[DFT-r2SCAN] CaAu₂Sn₂ (space group No. 129): reflectance (450 nm) = 51 %, reflectance (550 nm) = 51 %, reflectance (633 nm) = 47 %, reflectance (650 nm) = 49 %